Computed values

At the PBEsol level, the step along [-12-10] on the (10-10) surface of Co (space group P63/mmc) (unreconstructed, terrace ending in a close pair of planes, one layer high, from the vicinal (20-21) surface with terraces 7.9 Å wide, lowest-energy edge termination in PBEsol, whose least coordinated atom is Co with 8 neighbours, for the Co atom with 10 neighbours within 2.92 Å) shows a displacement u_⊥ from the bulk lattice site (normal to the vicinal plane, positive outwards) of 0.04 Å, a mean bond strain with respect to the bulk crystal of -0.1 %, an occupied d-band center relative to the Fermi level of -2.10 eV and a site-resolved magnetic moment of 1.66 μ_B.